{"compound": "W (110), bare", "system": "reaction Al(iBu)3 → C12H26Al* + H* (by C-H scission; Al(iBu)3 = triisobutylaluminium) at a full inhibitor layer of (dimethylamino)trimethylsilane (bound by SiMe3(NMe2) → SiC5H14N* + ½ H2; 2.0 per nm²), in-plane cell area 1.48 nm², pressure of the gas 10 Pa", "method": "transition-state theory on r2SCAN+rVV10", "remark": "not checked against measurements; assumes that the H is carried off; the inhibitors move aside, over an unknown barrier; with estimated vibrations", "log10(r_net / s⁻¹) per site at 150 °C, competing reactions neglected": -11.2, "log10(r_net / s⁻¹) per site at 250 °C, competing reactions neglected": -9.8, "log10(r_net / s⁻¹) per site at 350 °C, competing reactions neglected": -8.8}
{"compound": "bare amorphous HfO2 substrate", "system": "reaction Mo(CO)6 → Mo(CO)5* + CO, in-plane cell area 1.19 nm², pressure of the gas 10 Pa", "method": "transition-state theory on rev-vdW-DF2//r2SCAN+rVV10", "remark": "this method missed its lab check on sticking probabilities; one patch of a glass that a learned potential made", "log10(r_net / s⁻¹) per site at 150 °C, competing reactions neglected": -2.9, "log10(r_net / s⁻¹) per site at 250 °C, competing reactions neglected": -2.6, "log10(r_net / s⁻¹) per site at 350 °C, competing reactions neglected": -2.3, "log10(r_net / s⁻¹) per site at 450 °C, competing reactions neglected": -2.1}
{"compound": "Ru (0001), bare", "system": "reaction [C5H14NSi]* + Ru(acac)3 → acac* + [C5H14NSi]Ru(acac)2* (Ru(acac)3 = tris(acetylacetonato)ruthenium) at a full inhibitor layer of (dimethylamino)trimethylsilane (bound by SiMe3(NMe2) → SiC5H14N* + ½ H2; 1.9 per nm²), in-plane cell area 1.57 nm², pressure of the gas 10 Pa", "method": "transition-state theory on rev-vdW-DF2//r2SCAN+rVV10", "remark": "not checked against measurements; from a constrained structure, not a true saddle; the final products' energy is unknown; with estimated vibrations", "log10(r_net / s⁻¹) per site at 150 °C, competing reactions neglected": -43.3, "log10(r_net / s⁻¹) per site at 250 °C, competing reactions neglected": -36.4, "log10(r_net / s⁻¹) per site at 350 °C, competing reactions neglected": -31.7}
{"compound": "α-cristobalite SiO2(101) with 4.9 Q³ silanols per nm²", "system": "reaction O-[C3H9Si]* + HfCl4 → O-HfCl3* + [C3H9Si]Cl at a full inhibitor layer of (dimethylamino)trimethylsilane (bound by SiMe3(NMe2) + H* → SiC3H9* + C2H7N; 2.5 per nm²), less one molecule per cell,, in-plane cell area 1.63 nm², pressure of the gas 10 Pa", "method": "transition-state theory on ωB97M-V//r2SCAN+rVV10", "remark": "not checked against measurements; with estimated vibrations", "log10(r_net / s⁻¹) per site at 150 °C, competing reactions neglected": -11.3, "log10(r_net / s⁻¹) per site at 250 °C, competing reactions neglected": -8.7, "log10(r_net / s⁻¹) per site at 350 °C, competing reactions neglected": -7.5}